DFT results

Q: What does DFT (PBEsol) give for monoclinic Y2Sc2SeS3 (Pm)?
A: The V/N is 19.6 Å³/atom.